According to evGW0@r2SCAN, tellurium-site selenium (Se_Te) (site 4 of 4) in ordered CdS0.2Te0.8 (space group Cm, monoclinic) (1/12 substitution) has a calculated widest gap near the Fermi level of 1.344 eV and a calculated gap between filled and empty levels of 1.344 eV.

According to GGA-PBEsol, calcium-site barium (Ba_Ca) in Bi2CaO6 (space group P-31m, trigonal) (1/6 substitution) has a calculated widest gap near the Fermi level of 1.138 eV and a calculated gap between filled and empty levels of 1.138 eV.

At the MS-B86bl level, magnesium-site platinum (Pt_Mg) (site 2 of 2) in Mg2SiO4 (space group P-3m1, trigonal) (6.25% Pt doping) (remark: doubtful) shows a calculated widest gap near the Fermi level of 1.393 eV. Measurements on undoped Mg2SiO4 (forsterite, Pnma) find a band gap of 8.8 eV.

According to r²SCAN, a neutral indium vacancy (V_In) in a sheet of CrInS3 (20-site supercell) (remark: doubtful) has a calculated widest gap near the Fermi level of 0.651 eV and a calculated gap between filled and empty levels of 0.180 eV.